DFT results

SrMg4Zn (Pmma)
functional: r2SCAN
DOS near E_F (about ±0.4 eV): 0.445 states/eV per atom

Ba3MnSb2O6 (P-3), La substituting for Ba (9-fold site), 1 in 9
functional: BEEF-vdW
DOS near E_F (about ±0.4 eV): 0.182 states/eV per atom
spin polarisation in the vicinity of the Fermi level: 15.29 %
total magnetization of the cell: 14.02 μB
maximum site-projected spin moment: 4.298 μB

Pt4SSe2Te5 (P3m1, trigonal), neutral missing Pt atom (v_Pt) (site 2 of 4), 36-atom cell
functional: rVV10
remark: doubtful: the average over energy may be far from the value at the Fermi level itself, and can even change the other way
DOS near E_F (about ±0.4 eV): 0.412 states/eV per atom

Ti8AgPdZn2 (I4/mmm, tetragonal)
functional: optB88-vdW
DOS near E_F (about ±0.4 eV): 0.818 states/eV per atom

Zr2AgS4 (I41/amd), Ta substituting for Zr, 1 in 8
functional: HSE06
DOS near E_F (about ±0.4 eV): 0.197 states/eV per atom

VRuNiGa (I-4m2, tetragonal)
functional: vdW-DF3-opt1
DOS near E_F (about ±0.4 eV): 0.755 states/eV per atom

WP4 (C2/c, monoclinic)
functional: r2SCAN+SOC
DOS near E_F (about ±0.4 eV): 0.120 states/eV per atom

IrO2 (P42/mnm), Pd substituting for Ir, 1 in 8
functional: HSE06
DOS near E_F (about ±0.4 eV): 0.343 states/eV per atom

Mg2CoAl3 (P63/mmc, hexagonal)
functional: r2SCAN
DOS near E_F (about ±0.4 eV): 0.486 states/eV per atom

Ba2SrAlO (P4/mmm)
functional: r2SCAN+rVV10
DOS near E_F (about ±0.4 eV): 0.639 states/eV per atom

ullmannite (NiSbS)
functional: r2SCAN
DOS near E_F (about ±0.4 eV): 0.453 states/eV per atom

Mg4Bi3 (I-43d, cubic)
functional: PBEsol
DOS near E_F (about ±0.4 eV): 0.493 states/eV per atom

Fe2Bi5O12 (P-1, triclinic), Se at the O position (Se_O) (site 3 of 4), 1 in 24
functional: PBEsol
remark: not the ground state; doubtful: it relaxed to a cell whose proportions differ from the given one's by over 8%
DOS near E_F (about ±0.4 eV): 0.288 states/eV per atom
spin polarisation in the vicinity of the Fermi level: -29.04 %
total magnetization of the cell: 9.749 μB
maximum site-projected spin moment: 1.853 μB

La2RuIrP2O2 (P-4m2), neutral P vacancy, 32-atom cell
functional: vdW-DF2
DOS near E_F (about ±0.4 eV): 0.193 states/eV per atom

Zr5Sb3S (P63/mcm, hexagonal), Mo at the Sb position (Mo_Sb), 1 in 12
functional: HSE06
DOS near E_F (about ±0.4 eV): 0.465 states/eV per atom

Ir4W4PO19 (Cm, monoclinic)
functional: r2SCAN
DOS near E_F (about ±0.4 eV): 0.282 states/eV per atom

Ta3W2Mo (Cmmm)
functional: HSE06
DOS near E_F (about ±0.4 eV): 0.663 states/eV per atom

1T-SiTe2, Sb at the Te position (Sb_Te), 1 in 36
functional: rVV10
remark: doubtful
DOS near E_F (about ±0.4 eV): 0.517 states/eV per atom

ZrCuGe2 (P4/nmm)
functional: PBEsol
DOS near E_F (about ±0.4 eV): 0.384 states/eV per atom

ordered Ta0.5Nb0.5 (Fd-3m, cubic), Hf at the Nb position (Hf_Nb), 1 in 16
functional: r2SCAN
DOS near E_F (about ±0.4 eV): 1.356 states/eV per atom

Zr5CdPb3 (P63/mcm)
functional: BEEF-vdW
DOS near E_F (about ±0.4 eV): 0.817 states/eV per atom

B1 InP, Cl at the P position (Cl_P), 1 in 16
functional: BLYP
DOS near E_F (about ±0.4 eV): 0.459 states/eV per atom

L12-ordered Au3Cu, Mn at the Cu position (Mn_Cu), 25% Mn
functional: HSE06
DOS near E_F (about ±0.4 eV): 0.245 states/eV per atom
spin polarisation in the vicinity of the Fermi level: -7.08 %
total magnetization of the cell: 4.831 μB
maximum site-projected spin moment: 4.615 μB

MgIrGe (P-62m, hexagonal)
functional: TPSS
DOS near E_F (about ±0.4 eV): 0.330 states/eV per atom

Cr2Nb2C3Si (P3m1, trigonal)
functional: BEEF-vdW
DOS near E_F (about ±0.4 eV): 0.615 states/eV per atom
spin polarisation in the vicinity of the Fermi level: 33.07 %
maximum site-projected spin moment: 1.969 μB

ScNi2Ge2 (I4/mmm)
functional: r2SCAN
DOS near E_F (about ±0.4 eV): 0.677 states/eV per atom

Mg2ScZn9 (C2/m)
functional: HSE06
DOS near E_F (about ±0.4 eV): 0.274 states/eV per atom

CrRh2Se4 (P-1, triclinic)
functional: r2SCAN
DOS near E_F (about ±0.4 eV): 0.343 states/eV per atom
maximum site-projected spin moment: 3.342 μB

Mn3InGaAl (Pm)
functional: LDA
DOS near E_F (about ±0.4 eV): 0.695 states/eV per atom
spin polarisation in the vicinity of the Fermi level: -36.23 %
maximum site-projected spin moment: 2.700 μB

Nb3V2C2N3 (P3m1, trigonal), neutral missing N atom (Va_N) (next to 3 Nb and 3 V), 40-atom cell
functional: r2SCAN
DOS near E_F (about ±0.4 eV): 0.495 states/eV per atom

Ti6NiAg3Al2 (I4mm)
functional: r2SCAN+rVV10
DOS near E_F (about ±0.4 eV): 1.032 states/eV per atom

Hf2Au8Zn (C2/m), neutral Zn interstitial, 33-atom cell
functional: PBEsol
DOS near E_F (about ±0.4 eV): 0.342 states/eV per atom